First-principles data

crystal, space group, system, method, ΔE_sub [eV]
Hf2CSi, Imm2, "substitutional oxygen on the carbon site, substituted fraction x = 1/8", DFT-r2SCAN, -3.4